First-principles data

- lanthanum diarsenide (LaAs2) (space group I41/amd, #141): DFT (r2SCAN) plasma frequency 4.69 eV, r.m.s. Fermi speed 8.30 ×10⁵ m/s, figure of merit ρ0λ 19.8 ×10⁻¹⁶ Ω m², smallest principal plasma frequency 1.17 eV, Drude plasma energy (maximum over directions) 5.68 eV, ρλ product along the best axis 13.6 ×10⁻¹⁶ Ω m²
- YRh2B2 (space group I4/mmm, #139): DFT (r2SCAN) plasma frequency 5.06 eV, r.m.s. Fermi speed 7.30 ×10⁵ m/s, figure of merit ρ0λ 14.6 ×10⁻¹⁶ Ω m², smallest principal plasma frequency 4.52 eV, Drude plasma energy (maximum over directions) 5.98 eV, ρλ product along the best axis 11.0 ×10⁻¹⁶ Ω m²
- Y4Sb3S (space group Cmmm, #65): r²SCAN+rVV10 plasma frequency 3.60 eV, r.m.s. Fermi speed 7.50 ×10⁵ m/s, figure of merit ρ0λ 28.5 ×10⁻¹⁶ Ω m², smallest principal plasma frequency 3.54 eV, Drude plasma energy (maximum over directions) 3.65 eV, ρλ product along the best axis 27.6 ×10⁻¹⁶ Ω m²
- La4C2Cl5 (space group Immm, #71): r²SCAN+rVV10 plasma frequency 1.84 eV, r.m.s. Fermi speed 4.00 ×10⁵ m/s, figure of merit ρ0λ 64.5 ×10⁻¹⁶ Ω m², smallest principal plasma frequency 0.17 eV, Drude plasma energy (maximum over directions) 3.03 eV, ρλ product along the best axis 24.1 ×10⁻¹⁶ Ω m²